First-principles data

compound & space group & theory & result \\
\hline
NiAs-type cobalt(II) sulfide & P6$_{3}$/mmc & r²SCAN & spin polarisation of a current along its best direction 0.0 %; largest altermagnetic splitting 0.00 eV; mean altermagnetic splitting 0.000 eV; lead of the best altermagnetic order over the best other -150.7 meV per magnetic atom \\
Bi$_{2}$Y$_{4}$Te$_{3}$ & R$\bar{3}$m & r2SCAN+rVV10 & density 6.35 g/cm³; energy above competing phases 96 meV/atom; cohesive energy 4.68 eV/atom \\
γ-CuTi-type AgZr & - & r²SCAN & net moment 0.00 μB/atom \\
Rb$_{2}$As$_{3}$ & Fmmm & DD-r2SCANH with spin-orbit coupling & excess of the least direct gap over the band gap by DD-r2SCANH 0.00 eV \\
AlCsTeS & Immm & r2SCAN+rVV10 & calculated band gap 2.57 eV \\
cubic rubidium antimonide & - & HSEsol & volume 41.3 Å³/atom \\
Hg2Au4S3 & Ibam & HSE & calculated least direct gap 1.33 eV \\
hexagonal CoMnSi & - & r2SCAN+rVV10 & energy of formation -0.39 eV/atom \\